Q: What does LDA give for a 2D Ga$_{2}$Te$_{3}$ monolayer of the α-In$_{2}$Se$_{3}$ structure type (relaxed from a polar start, fourfold metal below and sixfold above) (remark: not checked against measurements; rough, as the gap is nearly or fully closed; the polar form is unstable; another form is lower than the polar one)?
A: The thickness between its outer atomic planes is 6.84 Å, the height of the middle anion above the metals' mean is 0.426 Å, the out-of-plane 2D polarization (positive upward) is -7.2 pC/m and the electrostatic potential step (vacuum above minus below) is -0.813 V.